Simulation summary

Formula & Symmetry & Case & Functional & Remark & Result \\
\hline
orthorhombic S2 Se2 Sn1 Zr1 & Cmm2 & 2/2 superlattice & GGA-PBE & - & density of electronic states g(E) within roughly 0.4 eV on either side of the Fermi level 0.204 states/eV per atom \\
Ba2NbTiO6 & P4/mmm & - & GGA-PBEsol & - & density of electronic states g(E) within roughly 0.4 eV on either side of the Fermi level 0.200 states/eV per atom \\
monoclinic ordered Hf$_{0.5}$Ti$_{0.5}$Si & P2$_1$/m & - & r²SCAN & - & density of electronic states g(E) within roughly 0.4 eV on either side of the Fermi level 0.328 states/eV per atom \\
tetragonal Al2 Co4 Ta1 Ti1 & P4/mmm & 1/1 superlattice & GGA-PBE & - & density of electronic states g(E) within roughly 0.4 eV on either side of the Fermi level 0.760 states/eV per atom \\
orthorhombic O4 V1 W1 & Pnc2 & - & GGA-PBEsol & - & density of electronic states g(E) within roughly 0.4 eV on either side of the Fermi level 0.552 states/eV per atom; electron spin polarization in an energy window around E$_F$ -1.43 %; highest spin magnetic moment among all atomic sites 1.370 Bohr magnetons \\
Ni3Sn2BiSb & Cm & 1 + 1 superlattice & r²SCAN & - & density of electronic states g(E) within roughly 0.4 eV on either side of the Fermi level 0.433 states/eV per atom \\
tetragonal Co1 Cu1 & P4/mmm & 3/3 superlattice & GGA-PBEsol & - & density of electronic states g(E) within roughly 0.4 eV on either side of the Fermi level 0.868 states/eV per atom; electron spin polarization in an energy window around E$_F$ -62.90 %; highest spin magnetic moment among all atomic sites 1.732 Bohr magnetons \\
hexagonal Nb1 Pb2 S4 Ta1 & P-6m2 & 1/1 superlattice & SCAN & - & density of electronic states g(E) within roughly 0.4 eV on either side of the Fermi level 0.324 states/eV per atom \\
monoclinic Au3 Cu1 Sb2 Sn2 & P2/m & 1/1 superlattice & LDA (VWN) & - & density of electronic states g(E) within roughly 0.4 eV on either side of the Fermi level 0.397 states/eV per atom \\
trigonal Al10 Nb1 W1 & P312 & 1/1 superlattice & GGA-PBE & doubtful & density of electronic states g(E) within roughly 0.4 eV on either side of the Fermi level 0.310 states/eV per atom \\
monoclinic Ge4 Ni1 Pd1 Pt2 & P2$_1$ & 2/2 superlattice & optB88-vdW & - & density of electronic states g(E) within roughly 0.4 eV on either side of the Fermi level 0.364 states/eV per atom \\
rhombohedral Ni3 S1 Se1 & R32 & 2/2 superlattice & GGA-PBEsol & - & density of electronic states g(E) within roughly 0.4 eV on either side of the Fermi level 0.478 states/eV per atom \\
orthorhombic Al2 Co2 Nb1 Pt2 Ti1 & Pmmm & 2/2 superlattice & r²SCAN & doubtful: the average over energy may be far from the value at the Fermi level itself, and can even change the other way & density of electronic states g(E) within roughly 0.4 eV on either side of the Fermi level 0.874 states/eV per atom \\
TiMoSiGe & P3m1 & 1 + 1 superlattice & r²SCAN & - & density of electronic states g(E) within roughly 0.4 eV on either side of the Fermi level 0.556 states/eV per atom \\
orthorhombic Cu2 Nb1 Ru2 Ta1 Ti2 & Pmmm & 1/1 superlattice & GGA-PBEsol & - & density of electronic states g(E) within roughly 0.4 eV on either side of the Fermi level 0.759 states/eV per atom \\
half-Heusler MgCuSn & - & - & SCAN & - & density of electronic states g(E) within roughly 0.4 eV on either side of the Fermi level 0.326 states/eV per atom \\
hexagonal Mo1 N2 Ta1 & P-6m2 & - & r²SCAN & - & density of electronic states g(E) within roughly 0.4 eV on either side of the Fermi level 0.425 states/eV per atom \\
Ni2AgCuSn4 & P2/m & - & r²SCAN+rVV10 & - & density of electronic states g(E) within roughly 0.4 eV on either side of the Fermi level 0.393 states/eV per atom \\
L10 PdPt & - & 1/1 superlattice & MS2 & doubtful & density of electronic states g(E) within roughly 0.4 eV on either side of the Fermi level 1.413 states/eV per atom \\
rhombohedral Ag1 Li1 & R-3m & 1/1 superlattice & GGA-PBEsol & - & density of electronic states g(E) within roughly 0.4 eV on either side of the Fermi level 0.323 states/eV per atom; Drude ħω_p (rms average over x, y and z) 7.782 eV; unscreened plasma energy in the basal plane 8.291 eV; intraband plasma energy for polarisation parallel to the c axis 6.646 eV; direction-averaged ρλ 8.815 10⁻¹⁶ Ω m²; bulk resistivity × MFP, basal plane 7.991 10⁻¹⁶ Ω m² \\
Pt2GeSi & Pmc21 & - & GGA-PBE & - & density of electronic states g(E) within roughly 0.4 eV on either side of the Fermi level 0.267 states/eV per atom \\
hexagonal Al1 Ti1 & P-6m2 & 1/1 superlattice & revPBE & doubtful: the average over energy may be far from the value at the Fermi level itself, and can even change the other way & density of electronic states g(E) within roughly 0.4 eV on either side of the Fermi level 1.060 states/eV per atom \\
orthorhombic Mo2 N2 Ru1 Ti1 & Imm2 & - & revPBE & - & density of electronic states g(E) within roughly 0.4 eV on either side of the Fermi level 0.578 states/eV per atom \\
Ga2NP & R3m & - & GGA-PBE & - & density of electronic states g(E) within roughly 0.4 eV on either side of the Fermi level 0.073 states/eV per atom \\
orthorhombic As2 Mg3 P2 Sb2 & Cmm2 & 1/1 superlattice & r²SCAN+SOC & - & density of electronic states g(E) within roughly 0.4 eV on either side of the Fermi level 0.224 states/eV per atom \\
tetragonal C2 N1 P1 Ta2 Zr2 & P4/mmm & 3/3 superlattice & optB88-vdW & - & density of electronic states g(E) within roughly 0.4 eV on either side of the Fermi level 0.370 states/eV per atom \\
cubic LaTiO$_3$ & Pm-3m & - & r²SCAN & - & density of electronic states g(E) within roughly 0.4 eV on either side of the Fermi level 0.399 states/eV per atom \\
tetragonal Al1 Ru2 Ti1 & P4/mmm & - & r²SCAN & doubtful: the average over energy may be far from the value at the Fermi level itself, and can even change the other way & density of electronic states g(E) within roughly 0.4 eV on either side of the Fermi level 0.532 states/eV per atom \\
orthorhombic Fe1 Mn1 Si4 W2 & Pmc2$_1$ & 2/2 superlattice & RPBE & - & density of electronic states g(E) within roughly 0.4 eV on either side of the Fermi level 0.597 states/eV per atom; electron spin polarization in an energy window around E$_F$ -2.31 %; highest spin magnetic moment among all atomic sites 1.198 Bohr magnetons \\
LaCeCu2Sn2 & P-3m1 & 1 + 1 superlattice & r²SCAN & doubtful: the average over energy may be far from the value at the Fermi level itself, and can even change the other way & density of electronic states g(E) within roughly 0.4 eV on either side of the Fermi level 0.819 states/eV per atom; electron spin polarization in an energy window around E$_F$ 58.24 % \\
cubic Pd & Fm-3m & - & AM05 & doubtful & density of electronic states g(E) within roughly 0.4 eV on either side of the Fermi level 1.636 states/eV per atom \\
hexagonal Al1 C1 Cr1 Mo1 & P6$_3$mc & - & DFT-LDA & - & density of electronic states g(E) within roughly 0.4 eV on either side of the Fermi level 0.736 states/eV per atom \\